Calculated properties

We ran PBEsol on a neutral C vacancy in CSi5 (P-6m2) (36-atom cell, C-rich) (remark: doubtful: a label or description may not fit the structure that was computed) and found that its formation energy E_f is -1.16 eV.

We ran MACE-MPA-0 (machine-learned potential) on a neutral Cu interstitial in SbFeSe3 (R3) (30-atom cell, from the pure elements) and found that its formation energy E_f is 0.31 eV.

We ran r2SCAN on neutral interstitial B (B_i) in ZrSiTe (P4/nmm) (24-atom cell, chemical potentials of the pure elements) (remark: doubtful: it includes the strain energy of another functional's geometry) and found that its formation energy E_f is 2.56 eV.

When the neutral Cd vacancy (VCd) in hexagonal CdSe (36-atom simulation cell, Se-rich chemical potentials) is calculated with MACE-MPA-0 (machine-learned potential), the formation energy E_f is 0.68 eV.

When the neutral N vacancy (VN) in hexagonal Ni3N (24-atom simulation cell, Ni-rich chemical potentials) is calculated with PBEsol, the formation energy E_f is 0.69 eV.

When the neutral O vacancy (VO) (next to 1 Hf and 1 Zr) in Zr3HfO8 (P-42m) (24-atom cell, chemical potentials of the pure elements) is calculated with MACE-MPA-0+D3(BJ) (machine-learned potential), the formation energy E_f is 6.04 eV.

We ran PBEsol on neutral Al on the Ga site (AlGa) (site 1 of 2) in Al2GaN3 (Cm) (36-atom cell, chemical potentials of the pure elements) (remark: doubtful: it includes the strain energy of another functional's geometry) and found that its formation energy E_f is -1.87 eV.

When the neutral Co vacancy (VCo) in Co2Zr (Fd-3m) (24-atom simulation cell, Zr-rich chemical potentials) is calculated with PBEsol, the formation energy E_f is 1.99 eV.

We ran r2SCAN on neutral Ge on the Ti site (GeTi) (site 1 of 3) in Ti2GeSi3 (C222) (24-atom cell, chemical potentials of the pure elements) (remark: doubtful: it includes the strain energy of another functional's geometry) and found that its formation energy E_f is 4.70 eV.

We ran SevenNet-l3i5 (machine-learned potential) on neutral interstitial O (O_i) in antiperovskite AlTi3C (40-atom cell, chemical potentials of the pure elements) and found that its formation energy E_f is -3.69 eV.

When a neutral Cd vacancy (site 3 of 3) in Cd3HgZn2Se6 (P3m1) (36-atom cell, from the pure elements) is calculated with PBE, the formation energy E_f is 3.13 eV.

When the neutral Ge vacancy (VGe) (site 3 of 5) in Ge5Si9 (Cm) (42-atom simulation cell, Si-rich chemical potentials) is calculated with PBE (remark: doubtful), the formation energy E_f is 2.23 eV.

We ran PBEsol on the neutral O vacancy (VO) (next to 1 Al and 2 Ga) in Al2GaInO6 (Cm) (30-atom cell, chemical potentials of the pure elements) and found that its formation energy E_f is 4.32 eV.

When neutral interstitial H (H_i) in Sr3BaF8 (Pm-3m) (24-atom cell, chemical potentials of the pure elements) is calculated with SevenNet-l3i5 (machine-learned potential), the formation energy E_f is 2.40 eV.

We ran LDA on neutral interstitial O (O_i) in GaP (R-3m) (28-atom simulation cell, Ga-rich chemical potentials) and found that its formation energy E_f is -1.95 eV.

We ran MACE-MPA-0 (machine-learned potential) on the neutral Ge vacancy (VGe) (site 1 of 5) in SnGe5N8 (Pm) (28-atom cell, chemical potentials of the pure elements) and found that its formation energy E_f is 8.18 eV.

We ran LDA on neutral Al on the Ga site (AlGa) (site 1 of 2) in AlGaN2 (P3m1) (32-atom cell, chemical potentials of the pure elements) (remark: doubtful: it includes the strain energy of another functional's geometry) and found that its formation energy E_f is -1.78 eV.

When the neutral vacancy (VC) (site 2 of 2) in graphite (C) (P63/mmc) (36-atom cell, chemical potentials of the pure elements) is calculated with rev-vdW-DF2, the formation energy E_f is 7.80 eV.

We ran PBE on the neutral C vacancy (VC) (next to 6 Nb) in NbTaC2 (P-6m2) (32-atom cell, chemical potentials of the pure elements) and found that its formation energy E_f is 1.04 eV.

When the neutral P vacancy (VP) in CuSnPF (P4/mmm) (32-atom cell, chemical potentials of the pure elements) is calculated with PET-OMAD-S (machine-learned potential), the formation energy E_f is 0.98 eV.

When a neutral N vacancy (next to 6 Hf) in Hf3ZrN4 (Pm-3m) (32-atom cell, from the pure elements) is calculated with SevenNet-l3i5 (machine-learned potential), the formation energy E_f is 2.98 eV.

We ran PET-OMat-S (machine-learned potential) on the neutral Mg vacancy (VMg) (site 3 of 3) in ZnMgSe2 (P3m1) (36-atom cell, chemical potentials of the pure elements) and found that its formation energy E_f is 4.47 eV.

When the neutral Se vacancy (VSe) in SnSSe (P63mc) (biaxially strained by +1.6% in the (0001) plane (ordered-cell indices), supercell of 24 atoms, chemical potentials of the pure elements) is calculated with LDA (remark: doubtful: it includes the strain energy of another functional's geometry), the formation energy E_f is 1.34 eV.

We ran LDA on a neutral Se vacancy (6-fold site) in BiSbSeTe2 (Cm) (30-atom cell, from the pure elements) (remark: doubtful: it includes the strain energy of another functional's geometry) and found that its formation energy E_f is 2.20 eV.